DFT-LDA predicts that the WRh (100) surface in Pmma (8.8 Å film) has an electronic DOS in a window of about ±0.2 eV centered on the Fermi energy of 0.854 states/eV per atom.

BLYP gives RuCoCu2Al6 in P3m1 an electronic DOS in a window of about ±0.2 eV centered on the Fermi energy of 0.341 states/eV per atom.

vdW-DF3-opt1 gives the (010) surface of La5YAs6 in C2/m (19.3 Å film) an electronic DOS in a window of about ±0.2 eV centered on the Fermi energy of 0.210 states/eV per atom.

GGA-PBEsol predicts that the HfInSe2 (11-20) surface in R3m (5.4 Å film) has an electronic DOS in a window of about ±0.2 eV centered on the Fermi energy of 0.392 states/eV per atom.

r²SCAN predicts that a (110)-oriented film of TiFe2Rh (about 8 Å thick, with Os for the outermost Fe) has an electronic DOS in a window of about ±0.2 eV centered on the Fermi energy of 0.654 states/eV per atom, a spin polarisation near the Fermi level of 16.42 % and a maximum spin magnetic moment on a single atom of 3.039 μ_B.

vdW-DF2 gives a freestanding sheet of ZrTiSe2Te2 in Pm (2 layers) an electronic DOS in a window of about ±0.2 eV centered on the Fermi energy of 0.284 states/eV per atom.

r2SCAN+rVV10 predicts that the HgCd2 (001) surface in I4/mmm (17.3 Å film) (remark: doubtful) has an electronic DOS in a window of about ±0.2 eV centered on the Fermi energy of 0.422 states/eV per atom.

GGA-PBEsol predicts that the ordered Hf0.5Zr0.5Ge (110) surface in Pmc21 (9.4 Å film) has an electronic DOS in a window of about ±0.2 eV centered on the Fermi energy of 0.604 states/eV per atom.

HSE gives the CaY2Au2CuIn3 (110) surface in Amm2 (3.6 Å film) an electronic DOS in a window of about ±0.2 eV centered on the Fermi energy of 0.562 states/eV per atom.

optPBE-vdW predicts that the Au2Cu (100) surface in Pnma (8.3 Å film) has an electronic DOS in a window of about ±0.2 eV centered on the Fermi energy of 0.322 states/eV per atom.

r2SCAN+SOC predicts that the Ta5Mo (10-10) surface in P-3m1 (15.9 Å film) has an electronic DOS in a window of about ±0.2 eV centered on the Fermi energy of 1.168 states/eV per atom.

r²SCAN gives a (10-10)-oriented film of Y3Sb2Te (about 11 Å thick ({211} on the underlying cubic axes)) an electronic DOS in a window of about ±0.2 eV centered on the Fermi energy of 0.586 states/eV per atom.